DFT results

According to DFT (r2SCAN), Pd substituting for Al in zincblende aluminum phosphide has a Pd–P nearest-neighbour bond length for charge -1 of 2.36 Å, a Pd displacement from the ideal lattice site, charge state -1 of 0.14 Å, a Pd–P nearest-neighbour bond length for charge -2 of 2.37 Å and a Pd displacement from the ideal lattice site, charge state -2 of 0.05 Å.